First-principles data

| Formula | Symmetry | Case | Functional | Remark | Formation energy [eV/atom] |
|---|---|---|---|---|---|
| Mo1 Nb1 S4 | Amm2 | - | r2SCAN+rVV10 | doubtful: it includes the strain energy of another functional's geometry | -1.13 |
| Cl4 I4 Pb3 Sn1 | P1 | - | r2SCAN+rVV10 | - | -1.14 |
| ordered LaIn0.5Ga0.5O3 | R-3 | - | LAK | doubtful: it includes the strain energy of another functional's geometry | -2.96 |
| Ag1 Cd1 Cs1 O2 | C2/m | - | MACE-MPA-0 (machine-learned potential) | - | -0.83 |
| Rh1 Ru1 Sn1 Ti1 | F-43m | - | revTPSS | - | -0.67 |
| Sr2Au3Sn | R-3m | - | r²SCAN | - | -0.64 |
| Co2 Mg2 Y1 | I4/mmm | - | GGA-PBEsol | - | 0.08 |
| Ca3Nb2O8 | R-3m | - | vdW-DF2 | - | -3.31 |
| Cu1 Ir1 Sn4 | P4/mmm | - | MS-B86bl | - | -0.17 |
| Lu1 O6 Sc3 | R3 | - | DFT-LDA | doubtful: it includes the strain energy of another functional's geometry | -3.88 |
| Sn7Si9 | R3m | - | SG4 | doubtful: it includes the strain energy of another functional's geometry | 0.17 |
| Li1 Sc1 Te2 | R3m | - | HSE | - | -1.36 |
| C1 La4 S2 Se1 | P2/m | - | GGA-PBEsol | - | -1.62 |
| P3 Se1 Y4 | I4/mmm | - | GGA-PBEsol | - | -1.80 |
| ordered CsSnTe2.5S0.5 | P1 | - | r²SCAN | - | -0.63 |
| Co1 In4 Ni3 | Im-3m | - | r²SCAN | - | -0.06 |
| Cu1 La2 Pd1 | P4/mmm | - | optB88-vdW | - | -0.48 |
| SrPt2GeAl | I-4m2 | - | MACE-MPA-0 (machine-learned potential) | - | -0.88 |
| In3 La2 Zn1 | Cm | - | BEEF-vdW | doubtful: it includes the strain energy of another functional's geometry | -0.44 |
| WTaC2 | Pmm2 | - | r2SCAN-L | - | -0.23 |
| B2 Mo2 W1 | P4/mbm | - | revTPSS | - | -0.42 |
| Cd1 Cs1 Li1 O2 | P3m1 | - | vdW-DF-cx | - | -1.48 |
| Ni3 Y1 Zn2 | Cmmm | - | HSE | doubtful: it includes the strain energy of another functional's geometry | -0.36 |
| ordered Mg0.5Zn0.5Hf0.25Zr1.75 | I4mm | - | PET-OMat-S (machine-learned potential) | - | -0.09 |
| As3 Ca2 Cd2 K1 | R-3m | - | HSE | doubtful: it includes the strain energy of another functional's geometry | -0.79 |
| ordered AlSb0.5As0.5 | P-4m2 | 1 + 1 superlattice | PET-OMat-S (machine-learned potential) | - | -0.28 |
| Be4 O7 S1 | F-43m | - | DFT-LDA | - | -2.29 |
| Cr3 Ti1 | Immm | - | OFR2 | - | 0.06 |
| Ag2 Cu1 | P4/nmm | - | PET-MAD-S 1.6 (machine-learned potential) | - | 0.05 |
| Cu1 Ti2 V1 | P4_2/mmc | - | HSE | - | 0.07 |
| La2AsSb | P4/mmm | - | PET-OMat-S (machine-learned potential) | - | -1.37 |
| As3 Bi1 Sb5 Se3 | Cm | - | BEEF-vdW | doubtful: it includes the strain energy of another functional's geometry | 0.03 |